DFT results

When the reaction Zn* + 2 F* + 2 HBr(g) → Zn vacancy + ZnBr2(g) + 2 HF(g) at a top Zn atom (originally bonded to 4 F and 1 O) on fluorinated wurtzite ZnO(10-10), with 11.9 F per nm² (1.34 nm² cell) is calculated with r2SCAN+rVV10 (remark: this method missed its lab check on which materials etch; the surface is metastable, as it has a lower form), the overall reaction energy per atom removed is 1.11 eV.
When the dissociation step Mo(NH)(OH)Cl2(ad) → Mo(OH)Cl2(ad) + NH(ad) on β-Mo2N(001) with mixed Mo/N termination is calculated with harmonic transition-state theory on r2SCAN+rVV10//rev-vdW-DF2 (remark: the same calculation in rev-vdW-DF2 missed its lab check on barriers; the program warned about an electronic state), the log10 of the forward rate constant in s⁻¹ (200 °C) is -2.4, the log10 of the forward rate constant in s⁻¹ (300 °C) is 0.3 and the log10 of the forward rate constant in s⁻¹ (400 °C) is 2.1.
We ran r2SCAN on an O atom (bonded to 1 In and 3 Zn at 1.94 to 2.23 Å) in amorphous In-Ga-Zn-O (In:Ga:Zn = 5:1:3) (defect-free, quenched sample 2) (remark: such values missed their lab check; a learned potential made the glass) and found that its quadrupole coupling C_Q of ¹⁷O is 3.47 MHz and its field-gradient asymmetry η is 0.53.
We ran rev-vdW-DF2 on a fully strained (unrelaxed in-plane) epitaxial W layer on Au(111) (remark: the same calculation in r2SCAN+rVV10 missed its lab check on wetting) and found that its energy per atom to add monolayer 1 from the unstrained bulk metal (negative if it wets) is 1.82 eV, its energy per atom to add monolayer 2 from the unstrained bulk metal is -0.08 eV, its energy per atom to add monolayer 3 from the unstrained bulk metal is 0.44 eV, its change in surface energy from the first monolayer, against the bulk metal is 3.94 J/m², its binding energy per atom of the first monolayer against free atoms (positive if bound) is 6.91 eV and its energy per atom to bury the first monolayer under the substrate's top layer is -0.81 eV.
When NF3/Cu(111), clean surface (coverage 1.14 per nm², intact) is calculated with r2SCAN+rVV10 (remark: at best metastable, as a reacted form is lower in r2SCAN+rVV10), the shortest bond from adsorbate N to surface Cu is 2.48 Å and the largest change in F-N bond length on adsorption is -0.002 Å.
We ran r2SCAN with semicore states on a Ga atom (bonded to 4 O at 1.81 to 1.91 Å) in amorphous In-Ga-Zn-O (In:Ga:Zn = 3:1:1) (defect-free, quenched sample 2) (remark: such values missed their lab check; a learned potential made the glass) and found that its quadrupole coupling C_Q of ⁷¹Ga is -15.8 MHz.
When a missing N atom at the 180° domain boundary on (21-30) in wurtzite-phase AlN (an IDB* with a kink every 2½ cells, whose step moves those kinks, charge +3, one defect per 123 Å² of wall) is calculated with LDA on r2SCAN+rVV10 geometries (remark: not checked against measurements; uncorrected for its images' field, which can attract the wall), the binding energy to the wall (positive if they attract) is 0.517 eV and the size of its energy difference between the two domains is 0.000 eV.
We ran r2SCAN+rVV10 on tetragonal (P42/nmc) Hf0.5Zr0.5O2 with Yb on 12.5% of the cation sites and compensating vacancies on 3.12% of the O sites (stress-free, one quasi-random Hf14Zr14Yb4O62 cell) and found that its effective coordination number of Yb is 7.7, its mean bond length of Yb is 2.297 Å, its effective coordination number of Hf is 6.9, its mean bond length of Hf is 2.145 Å, its effective coordination number of Zr is 6.8 and its mean bond length of Zr is 2.155 Å.
When hydrogen transfer from adsorbed CH3NH to the Si-terminated (10-11) surface of hexagonal MoSi2 to form adsorbed CH2NH is calculated with rev-vdW-DF2 (remark: this method missed its lab check), the activation barrier from the adsorbed reactant is 1.38 eV.
We ran PBEsol ΔSCF on HSE06 geometries on an Al atom (bonded to 4 O at 1.70 to 1.93 Å; 2.6 Å from the defect's centre; 3.0 Å into the amorphous Al2O3 from the interface) at an O vacancy (charge +2; 0.6 Å into the amorphous Al2O3 from the interface) in a stack of amorphous Al2O3 on amorphous SiO2 (remark: atoms' shifts narrowly missed their lab check; one small model of the interface; the frozen core made Al's shifts 12% off in test molecules) and found that its core-level Al 2p binding-energy shift (relative to the mean line inside the amorphous Al2O3 without the defect) is 1.31 eV, its initial-state part of the Al 2p shift (relative to the mean line inside the amorphous Al2O3 without the defect) is 1.23 eV and its final-state (screening) part of the Al 2p shift (relative to the mean line inside the amorphous Al2O3 without the defect) is 0.08 eV.
We ran ωB97M-V//ωB97X-D3(BJ) on the gas-phase dissociative ionization e⁻ + MoO2Br → MoO2 + Br⁺ + 2 e⁻ (remark: not checked against measurements) and found that its thermochemical threshold energy at 0 K is 15.53 eV.
When the gas-phase reaction AlH3(NEtMe2) + NH3 → AlH2(NH2)(NEtMe2) + H2 is calculated with ωB97M(2)//PBE0-D3(BJ) (remark: not checked against measurements), the reaction enthalpy at 298 K is -63.6 kJ/mol.
When atomic O adsorbed on a free monolayer of h-BN (coverage 0.74 per nm²) is calculated with ωB97M-V//r2SCAN+rVV10 (remark: not checked against measurements), the adsorption energy (negative if bound) is -1.51 eV and the adsorption energy (against half a free O2 molecule) is 1.16 eV.
We ran r2SCAN on cleavage through a sheet of Ca on Al sites in the (111) plane of Al (Fm-3m) (3.63 Ca per nm² or 1 per 4 primitive cells of the plane, neutral cell, cut between atomic planes 2.30 Å apart) and found that its traction (at a rigid opening of 2.2 Å) is 2.31 GPa.
When Ga+Ta co-substituted Hf0.5Zr0.5O2 with the tetragonal P42/nmc structure (cation-site fractions: 3.12% Ga, 3.12% Ta) (stress-free, one quasi-random Hf15Zr15GaTaO64 cell) is calculated with LDA (remark: not checked against measurements), the shortest edge of the pseudocubic cell is 5.009 Å, the middle edge of the pseudocubic cell is 5.012 Å and the longest edge of the pseudocubic cell is 5.108 Å.
When the decomposition of surface-bound CH2C(O)CHCHCHCH to surface-bound CHCHCHCHC(CH)O and hydrogen adatom on Ir(211) is calculated with optB88-vdW//rev-vdW-DF2 (remark: the same calculation in rev-vdW-DF2 missed its lab check), the activation barrier from the adsorbed reactant is 0.74 eV.